Computed values

r2SCAN + T-matrix and Boltzmann transport predicts that Sb_Zn in zincite (zinc oxide) (q = +3, defect density 1×10²⁰ cm⁻³, without phonon-carrier scattering, orientational average) (remark: this method missed its lab check on dopants that give free carriers; the defect's scattering is probably a little low; the change in the bonds probably reaches beyond the atoms calculated) has a κ_lat at 300 K with the defect modeled as a pure force-constant perturbation of 24.4 W/m·K.

r2SCAN ΔSCF on r2SCAN+rVV10 geometries gives an O atom (in C8H11O2Si; bonded to C and Si; accepting an H bond from O; one of 2 alike) of the adsorbed product of the step O-H* + SiPh(OMe)3 → O-SiPh(OMe)2* + MeOH on α-cristobalite SiO2(101) with 4.9 single silanols per nm² (coverage 0.61 per nm²) (remark: not checked against measurements; the product may have lower forms) a core-level O 1s binding-energy shift (relative to O bonded to C and Si in gaseous SiPh(OMe)3) of 0.46 eV, an initial-state part of the O 1s shift (relative to O bonded to C and Si in gaseous SiPh(OMe)3) of 1.25 eV and a final-state (screening) part of the O 1s shift (relative to O bonded to C and Si in gaseous SiPh(OMe)3) of -0.79 eV.

PBE0-D3(BJ)//ωB97X-D3(BJ) gives the product complex of the gas-phase abstraction NbH3Cp2 + OH → NbH2Cp2 + H2O (doublet) (remark: not checked against measurements) a ΔH_298 with respect to the isolated reactants of -256.1 kJ mol⁻¹.

DFT-r2SCAN gives a freestanding 1.73-nm-diameter nanowire oriented along the [111] direction of tantalum (Ta) (No. 229) (longitudinal transport at 300 K, 37 atoms per period) (remark: not checked against measurements; magnetic here, unlike the bulk, perhaps spuriously; functionals differ widely on its moments; its moments gain little, and may vanish with more k-points; the k-mesh may miscount a channel) a ballistic conductance of 20.6 G₀, a conductance per unit cross-section in the ballistic limit of 0.682 ×10¹⁵ S/m², an area-normalized ballistic conductance relative to bulk of 0.400, a bulk-normalized conductivity (CRTA, same τ as bulk) of 0.198 and a fraction of the ballistic conductance carried by the more conductive spin channel of 50 %.

RPBE//rev-vdW-DF2 predicts that MoOBr* → MoBr* + O* on the Si-terminated tetragonal MoSi2(112) surface has an intrinsic activation energy of the surface step, from the adsorbed reactant of 1.12 eV.

harmonic transition-state theory on r2SCAN+rVV10//rev-vdW-DF2 predicts that H scission step BHOC(CF3)(CHC(CF3)(O))* → BOC(CF3)(CHC(CF3)(O))* + H* on the (111) facet of Cu (remark: the same calculation in rev-vdW-DF2 missed its lab check on barriers) has a base-10 logarithm of the forward reaction rate constant in s⁻¹ at 200 °C of 6.2, a base-10 logarithm of the forward reaction rate constant in s⁻¹ at 300 °C of 7.6, a base-10 logarithm of the forward reaction rate constant in s⁻¹ at 400 °C of 8.6 and a log10 of the reverse rate constant in s⁻¹ at 300 °C, per site at unit coverages of 9.6.

DFT-r2SCAN gives an O atom (bonded to 2 In, 1 Ga and 1 Zn; 2.58 Å from the defect) at interstitial H (charge -1; as H on metal; nearest metals In at 1.8 Å, In at 2.5 Å, In at 2.9 Å, Zn at 3.3 Å and Zn at 3.5 Å) in amorphous multicomponent oxide with In, Ga and Zn cations in a mole ratio of 4:1:1 (remark: not checked against measurements; a learned potential made the glass; usually not the lowest form at this charge; includes a lasting rearrangement of the glass; without the cell's charged background, about 0.2 eV higher per unit of positive charge; with the core hole its sign may differ) an initial-state chemical shift of the O 1s binding energy from its mean in the defect-free film of 0.18 eV and an initial-state contribution to the O 1s binding energy shift, referenced to the same atom with no defect present of -0.17 eV.

r2SCAN ΔSCF predicts that a metal with a share of the trapped electrons at interstitial H (charge -1; with two electrons trapped on metals) in a-InGaO (In:Ga = 1:1) (remark: not checked against measurements; a learned potential made the glass; without the cell's charged background, about 0.2 eV higher per unit of positive charge; some sites may ionize in a larger cell; most sites include a lasting rearrangement of the glass; most sites are probably less stable than at charge +1) has a Ga 2p ⟨ΔEb⟩ over 6 Ga sites (zero at the mean Ga binding energy of the film without defects) of -0.62 eV, a lower end of the range of Ga 2p binding-energy shifts ΔEb at 6 Ga sites (zero at the Ga mean of the film without defects) of -1.21 eV and a highest Ga 2p core-level shift among 6 Ga sites, relative to the mean Ga 2p binding energy of the defect-free film of -0.32 eV.

r2SCAN ΔSCF on r2SCAN+rVV10 geometries gives a C atom (in C2H6ClSi; bonded to 3 H and Si; one of 2 alike) of reacted SiMe2Cl2 (split into C2H6ClSi (on Ir) and Cl (on Ir)) on Ir(111) (clean surface) (adsorbed at a surface density of 0.98 × 10¹⁴ per cm²) (remark: its lab check passed, but had no case like this; other products may be lower) an EB(C 1s) (EF = 0, calibrated to one experimental line) of 283.41 eV.

ωB97M-V/C-PCM//B3LYP-D4 gives aqueous H2O2 oxidation, with HF participating, of the Si–Ge bond in a cluster mimicking SiGe (SiH2(GeH3)-GeH3) (one-step oxidation by 1 molar preassociated etchant with 3 added explicit waters) (remark: this method missed its lab check; the change with temperature is unreliable; ωB97M-V's barriers for Ge and SiGe are far above those from measured etch rates) a log₁₀(k_TST/s⁻¹) per bond (80 °C, [preassociated etchant] = 1 M) of -9.3.

r2SCAN+rVV10 predicts that the reaction [C4H12NSi]* + Mo(NMe2)4 → NMe2* + [C4H12NSi]Mo(NMe2)3* (Mo(NMe2)4 = tetrakis(dimethylamido)molybdenum) at a full inhibitor layer of bis(dimethylamino)dimethylsilane (bound by SiMe2(NMe2)2 → SiC4H12N* + C2H6N*; 1.1 per nm²) on bare TiN(100) surface (supercell area of 1.78 nm²) (remark: not checked against measurements; a higher saddle may lie on the way; from a constrained structure, not a true saddle; its electronic state is in doubt) has a ΔE‡ (from the adsorbed state) of 4.11 eV.

HSE06 on r2SCAN geometries gives an O atom (bonded to 3 In; 2.65 Å from the defect) at an O vacancy holding one H (charge -1; as H on metal; the missing O was bonded to 3 In; nearest metals In at 1.8 Å, In at 1.9 Å, In at 2.2 Å, In at 3.5 Å and In at 3.5 Å) in a-In2O3 (remark: such values missed their lab check; a learned potential made the glass; it may ionize in a larger cell; metals trap two of the electrons, and in HSE06 such forms are almost never as stable as charge +1) a nuclear quadrupole coupling constant C_Q of ¹⁷O of 4.03 MHz.